Simulation summary

Q: What does DFT (r2SCAN) give for the (100) surface of BaMg2Sn2 in P4/nmm (4.9 Å film)?
A: The γ$_{surf}$ is 0.69 J m-2.

Task: estimate the DFT-PBEsol result for CuHfS$_{3}$Tl (110) in #63 (film thickness 7.1 Å).
Answer: γ$_{surf}$ 0.54 J m-2

Task: estimate the PET-OMat-S (machine-learned potential) result for the (110) surface of Sr4AuGa in P4/mmm (5.4 Å film).
Answer: γ$_{surf}$ 0.35 J m-2

Q: What does DFT-PBEsol give for As$_{2}$Ca$_{2}$Ra (11-20) in #164 (film thickness 12.2 Å)?
A: The γ$_{surf}$ is 0.71 J m-2.

Q: What does PET-OMat-S (machine-learned potential) give for the (100) surface of MnFeSn4 in I422 (12.9 Å film)?
A: The γ$_{surf}$ is 0.89 J m-2.

Q: What does PET-MAD-S 1.6 (machine-learned potential) give for CSc$_{6}$Si$_{2}$ (111) in #225 (film thickness 5.0 Å)?
A: The γ$_{surf}$ is 1.33 J m-2.

Q: What does PET-OMat-S (machine-learned potential) give for As$_{2}$Bi$_{2}$Hf$_{3}$Zr (11-20) in #156 (film thickness 9.8 Å)?
A: The γ$_{surf}$ is 1.19 J m-2.

Q: What does WC give for Mn$_{2}$ZnZr$_{3}$ (110) in #123 (film thickness 4.5 Å) (remark: doubtful: it includes the strain energy of another functional's geometry)?
A: The γ$_{surf}$ is 1.97 J m-2.

Q: What does hybrid DFT (HSE06) give for CHf$_{2}$Se (11-20) in #160 (film thickness 5.1 Å) (remark: doubtful: it includes the strain energy of another functional's geometry)?
A: The γ$_{surf}$ is 2.15 J m-2.

Task: estimate the DFT-PBEsol result for BiGaO$_{3}$ (11-20) in #148 (film thickness 7.8 Å).
Answer: γ$_{surf}$ 0.61 J m-2

Task: estimate the DFT-PBEsol result for CoF$_{6}$Rh (11-20) in #148 (film thickness 12.4 Å).
Answer: γ$_{surf}$ 0.82 J m-2

Q: What does DFT-PBEsol give for IrRu (110) in #141 (film thickness 8.1 Å)?
A: The γ$_{surf}$ is 3.40 J m-2.